Calculated properties

Calculations on NbSeF9 (space group R3) with r2SCAN+rVV10 yield an average Bader volume of Nb of 8.5 Å3, an average Bader volume of Se of 11.1 Å3 and an average Bader volume of F of 15.0 Å3. Calculations on RuSbO4 (space group P2_1/c) with r2SCAN meta-GGA yield a highest spin moment in any atom-centred sphere of 0.57 μB and an energy of the lowest competing magnetic order relative to the lowest altermagnetic order of -1.4 meV per magnetic atom. With r2SCAN meta-GGA, we obtain for HfCo3Al2 (space group P-3m1) a Hf 5d projected DOS at the Fermi level (states/eV per Hf atom) of 0.25, a Co 3d projected DOS at the Fermi level (states/eV per Co atom) of 0.27 and an Al 3p projected DOS at the Fermi level (states/eV per Al atom) of 0.15. Calculations on LaCu2F8 (space group C2) with r2SCAN meta-GGA yield a mean atomic volume of 13.0 A^3/atom.